First-principles data

r²SCAN run on Heusler YPd₂In (100), terminated by half a layer of Pd, with YIn beneath finished: outward shift δz of outer Pd atoms with respect to mid-slab = -0.32 Å
r²SCAN run on La₂SnO₅ (101) in Pnma, #62, SnO₂-terminated, with LaO₂ beneath finished: outward shift δz of outer Sn atoms with respect to mid-slab = -0.05 Å
r²SCAN+rVV10 run on AgC₅O₃NH₄S (101) in C2, #5, O-terminated, with H beneath finished: outward shift δz of outer O atoms with respect to mid-slab = -0.19 Å
r²SCAN run on Sc₂O₃ (10-11) in R-3c, #167, O-terminated, with Sc beneath finished: outward shift δz of outer O atoms with respect to mid-slab = -0.12 Å
r²SCAN run on Ta₄Rh₅Sb₅ (110) in I-4, #82, terminated by half a layer of Sb, with Rh beneath finished: outward shift δz of outer Sb atoms with respect to mid-slab = -0.17 Å
r²SCAN run on Cu₃Sn (130) in Cmcm, #63, terminated by half a layer of Sn, with 2 Cu, Cu, Cu and 2 Cu beneath finished: outward shift δz of outer Sn atoms with respect to mid-slab = -0.06 Å
r²SCAN run on Sr₂SnS₅ (010) in P2₁2₁2, #18, S-terminated, with SrS beneath finished: outward shift δz of outer S atoms with respect to mid-slab = 0.01 Å
r²SCAN run on Rh₆GaAl₅ (021) in Cmmm, #65, terminated by half a layer of Ga, with Rh beneath finished: outward shift δz of outer Ga atoms with respect to mid-slab = -0.16 Å
r²SCAN run on Na3OCl in Pm-3m, (100) surface, ending in half a plane of NaCl over Na2O finished: outward shift δz of outer Na atoms with respect to mid-slab = -0.05 Å, outward shift δz of outer Cl atoms with respect to mid-slab = -0.10 Å
r²SCAN+rVV10 run on GeSe₂ (010) in Ibam, #72, Se-terminated, with Ge beneath finished: outward shift δz of outer Se atoms with respect to mid-slab = 0.09 Å
r²SCAN+U run on SrMgCoF₆ (10-12) in P-31c, #163, terminated by 2 F, with 2 F and MgCo beneath finished: outward shift δz of outer F atoms with respect to mid-slab = -0.04 Å
r²SCAN run on NiCoAsO₆ (2-1-12) in P-31c, #163, terminated by half a layer of NiO₂, with 2 O beneath finished: outward shift δz of outer O atoms with respect to mid-slab = -0.03 Å, outward shift δz of outer Ni atoms with respect to mid-slab = -0.16 Å
r²SCAN run on DyAsTe in Pnma, (101) surface, ending in DyTe over Te finished: outward shift δz of outer Dy atoms with respect to mid-slab = -0.37 Å, outward shift δz of outer Te atoms with respect to mid-slab = 0.13 Å
r²SCAN+rVV10 run on AgCd₂InS₄ (010) in Cm, #8, AgCd₂InS₄-terminated, with AgCd₂InS₄ beneath finished: outward shift δz of outer Ag atoms with respect to mid-slab = -0.61 Å, outward shift δz of outer In atoms with respect to mid-slab = -0.55 Å
r²SCAN run on Zr3P in P42/n, (100) surface, ending in Zr over P finished: outward shift δz of outer Zr atoms with respect to mid-slab = -0.21 Å
r²SCAN run on V₄SiSb₂ (100) in I4/mcm, #140, terminated by half a layer of Sb, with V, half a layer of Sb and V beneath finished: outward shift δz of outer Sb atoms with respect to mid-slab = -0.02 Å
r²SCAN+rVV10 run on C₁₀H₈N₁₄Zn (010) in P-1, #2, terminated by N (out of 3 N), with N (out of HN₂), half a layer of H, HN (out of HN₂), 2 N (out of 3 N) and H beneath finished: outward shift δz of outer N atoms with respect to mid-slab = 0.00 Å
r²SCAN run on YNi₂Si (101) in Pnma, #62, Y-terminated, with Y and Si beneath finished: outward shift δz of outer Y atoms with respect to mid-slab = -0.07 Å
r²SCAN run on Ca₂LaAg₂Al₇ (01-12) in R-3m, #166, AgAl₂-terminated, with Ca beneath finished: outward shift δz of outer Ag atoms with respect to mid-slab = -0.04 Å, outward shift δz of outer Al atoms with respect to mid-slab = -0.12 Å
r²SCAN+rVV10 run on cubic Rb₂S (110), terminated by half a layer of Rb₂S, with Rb₂S beneath finished: outward shift δz of outer S atoms with respect to mid-slab = -0.22 Å, outward shift δz of outer Rb atoms with respect to mid-slab = -0.02 Å
r²SCAN run on WMo3 in Immm, (011) surface, ending in half a plane of Mo over Mo and W finished: outward shift δz of outer Mo atoms with respect to mid-slab = -0.24 Å
r²SCAN run on C14 ZrOs₂ (10-12), Zr-terminated, with 2 Os, Zr and Os beneath finished: outward shift δz of outer Zr atoms with respect to mid-slab = -0.30 Å
r²SCAN+rVV10 run on rock-salt AmSb (111), terminated by half a layer of Sb, with Am beneath finished: outward shift δz of outer Sb atoms with respect to mid-slab = -0.15 Å
r²SCAN+rVV10 run on InAl₃Sb₄ (100) in P-43m, #215, terminated by half a layer of InAl, with 2 Sb beneath finished: outward shift δz of outer In atoms with respect to mid-slab = -0.22 Å, outward shift δz of outer Al atoms with respect to mid-slab = -2.42 Å
r²SCAN+rVV10 run on AgHg2AlTe4 in I-42m, (110) surface, ending in half a plane of Hg over Te finished: outward shift δz of outer Hg atoms with respect to mid-slab = -0.98 Å
r²SCAN run on In₂(CN₂)₃ (10-11) in R-3c, #167, CN₂-terminated, with InN beneath finished: outward shift δz of outer C atoms with respect to mid-slab = 0.01 Å
r²SCAN+rVV10 run on PtSe₄ (100) in P2₁/c, #14, Se-terminated, with Se and Pt beneath finished: outward shift δz of outer Se atoms with respect to mid-slab = 0.00 Å
r²SCAN run on CaYCuSe₂S (011) in Cmcm, #63, Cu-terminated, with Se beneath finished: outward shift δz of outer Cu atoms with respect to mid-slab = -0.33 Å
r²SCAN+U run on LuMoO₄ (010) in C2/c, #15, terminated by 2 O, with Lu beneath finished: outward shift δz of outer O atoms with respect to mid-slab = 0.01 Å
r²SCAN run on orthorhombic Ag2SO4 in Fddd, (010) surface, ending in 2 O over Ag finished: outward shift δz of outer O atoms with respect to mid-slab = -0.01 Å
r²SCAN run on Sr₂AgAuO₄ (110) in C2/m, #12, terminated by half a layer of SrAg, with O beneath finished: outward shift δz of outer Ag atoms with respect to mid-slab = -0.82 Å, outward shift δz of outer Sr atoms with respect to mid-slab = -0.32 Å
r²SCAN run on double perovskite La₂ZnTiO₆ (001), terminated by half a layer of La₂O₂, with 2 O, ZnTi, 2 O, La₂O₂ and 2 O beneath finished: outward shift δz of outer O atoms with respect to mid-slab = 0.00 Å, outward shift δz of outer La atoms with respect to mid-slab = -0.43 Å